DFT results

1. La2FeCoO6 (#2), +4.5% uniaxial strain along [100]: PBE+U largest spin moment on one atom 4.081 μB
2. Fe2Ni5 (#12), +3% biaxial strain in the (001) plane: revPBE net magnetic moment 1.21 μB/atom
3. Pb4Sn2P2O13 (#44), on the lattice of Pb4Sn2Sb2O13: PBEsol mean distance to the nearest neighbour 1.961 Å, mean distance from the P site to its 6 nearest neighbours 1.832 Å
4. Ru3Co2Al5 (#10): PW91 calculated band gap 0.00 eV